Compound; Space group; Theory; Formation energy [eV per atom]; expt.
Na3P; Fm-3m; r2SCAN+rVV10; -0.42; Na3P (Na3As type, P63/mmc): formation enthalpy -32 kcal/mol
YCoGeH2; P6_3/mmc, No. 194; DFT (r2SCAN); -0.56; -
NaMg2NiH5; I4/mcm, No. 140; DFT (r2SCAN); -0.20; -
BaMg2F6; Fm-3m; DFT (r2SCAN); -3.93; -
PtSi2As2; P2_1, No. 4; r2SCAN+rVV10; -0.33; -
Li7NbO6; P1, No. 1; DFT (r2SCAN); -2.34; -
CrOI; Pmmn, No. 59; DFT (PBE); -1.15; -
GdNb3Mo2H4; P4/mmm, No. 123; DFT (r2SCAN); -0.30; -
KPbBrF2; Cmcm, No. 63; r2SCAN+rVV10; -2.37; -
Ag2NbSbO6; Imma, No. 74; DFT (r2SCAN); -1.58; -
Hf5GaTe2; I4/mcm; r2SCAN+rVV10; -0.56; -
Cu6NiS7; R3, No. 146; DFT (r2SCAN); -0.30; -
FeTe; I-4m2; DFT (r2SCAN); 0.05; -
FeAl3O6; R3, No. 146; hybrid DFT (HSE06); -2.77; -
AlWO4; Pmmm, No. 47; DFT (r2SCAN); -2.46; -
KGdGeSe4; P2_1, No. 4; DFT (PBE); -1.14; -
BaLaScO4; I4mm, No. 107; DFT (PBE); -3.21; -
AgCuNiF6; Pc; r2SCAN+U; -1.79; -
Sr4Cu3GaO8; I4/mmm, No. 139; DFT (r2SCAN); -2.06; -
Cr4Ge3F24; R-3; r2SCAN+U+rVV10; -2.81; -
CrCoAs; P-62m; DFT (r2SCAN); -0.22; -
Cu4SiAs2P6; C2/c; hybrid DFT (HSE06); -0.15; -
V6PdHg; Pm-3, No. 200; DFT (r2SCAN); 0.01; -
Sc4CoGe; P4/mcc, No. 124; DFT (r2SCAN); -0.42; -